Al1 Fe2 Mn1 (space group I4/mmm), neutral interstitial O atom, 32-atom cell
functional: DFT-PBEsol
net spin moment of the cell: 0.003 μB
largest spin moment on one atom: 2.063 μB

Ge3SnSi2N8 (space group Pm)
functional: MACE-MPA-0 (machine-learned potential)
bulk modulus: 163 GPa

Nb1 P2 Ta1 (space group P-6m2)
functional: LAK
density of states within about 0.4 eV of the Fermi level: 0.499 states/eV per atom

ilmenite-type lithium metaarsenate (space group R-3)
functional: DFT (LDA)
formation energy: -1.90 eV/atom

CaGa2 (space group P63/mmc), (10-10) surface, 11.5 Å film
functional: DFT-PBEsol
remark: doubtful: the cells may differ in a second way, such as a distortion that only some of them made, so their differences needn't come from the stated change
density of states within about 0.2 eV of the Fermi level: 0.636 states/eV per atom

CuPt-ordered Ga₂AsSb, (11-20) face, 4.2 Å film
functional: DFT-r2SCAN
remark: doubtful: it includes the strain energy of another functional's geometry
surface energy: 0.46 J/m2

NbRu3Al2 (space group P-3m1), (10-10) surface, 7.5 Å film
functional: DFT-PBE
density of states within about 0.2 eV of the Fermi level: 0.606 states/eV per atom

Ge1 Sb2 Se4, two-dimensional structure
functional: rev-vdW-DF2
remark: doubtful
ionization potential: 5.01 eV

Ge1 N2 O1 Si1 (space group Cm), neutral Si-on-Ge antisite, 30-atom cell, from the pure elements
functional: SevenNet-l3i5+D3(BJ) (machine-learned potential)
formation energy: -2.72 eV

AgCuS (space group Cmcm), (100) surface, 5.8 Å film
functional: DFT-PBE
electron affinity: 3.76 eV

coloradoite (mercuric telluride), (110) face, 11.8 Å film
functional: DFT (LDA)
ionization potential: 4.95 eV
observed: HgTe (F-43m): ionisation energy 5.5 eV (photoelectric threshold)

B2 O7 Sr1 Ti2 (space group R32)
functional: DFT-PBE
magnetic moment: 0.17 μB/atom

Au1 Bi3 Cu2 (space group P-3m1), substitutional Li impurity at the Cu site (next to 2 Au and 6 Bi), 25% Li
functional: DFT (LDA)
density of states within about 0.4 eV of the Fermi level: 0.430 states/eV per atom

Ga4 N1 P3 (space group P-43m)
functional: DFT-PBEsol
remark: doubtful
density of states within about 0.4 eV of the Fermi level: 0.042 states/eV per atom

magnesium metagermanate (space group R32), neutral Ge vacancy, 40-atom cell
functional: DFT-PBE
net spin moment of the cell: 4 μB
largest spin moment on one atom: 0.466 μB

PbSb2O6-type SrSb2O6 (space group P-31m)
functional: DFT-PBEsol
shear modulus (Hill average): 47.34 GPa
Young's modulus (Hill average): 122.1 GPa
elastic constant C11: 224.2 GPa
elastic constant C12: 104.9 GPa
elastic constant C13: 51.55 GPa
elastic constant C33: 102.2 GPa